[MACE-MPA-0 (machine-learned potential)] CrTaO4 (Cmmm, No. 65): lowest optical phonon frequency at Γ (imaginary shown as negative) = 73.68 1/cm
[PBEsol] cubic CaF2, +2% uniaxial strain parallel to [001]: lowest optical phonon frequency at Γ (imaginary shown as negative) = 245.9 1/cm, mean electronic dielectric constant ε∞ = 2.306 [measured: unstrained CaF2 (fluorite, Fm-3m): electronic permittivity 2.045]